{"formula": "rutile VO2", "sg": "P42/mnm", "xc": "r²SCAN", "remark": "doubtful: it includes the strain energy of another functional's geometry", "formation energy from the elements [eV atom⁻¹]": -2.64, "observed": "formation enthalpy -713 kJ/mol, or -2.46 eV/atom (tetragonal)"}
{"formula": "LiCdB₂", "sg": "P3̄m1, No. 164", "case": "superlattice, 2/2 stacking", "xc": "PET-OMat-S (machine-learned potential)", "formation energy from the elements [eV atom⁻¹]": 0.20}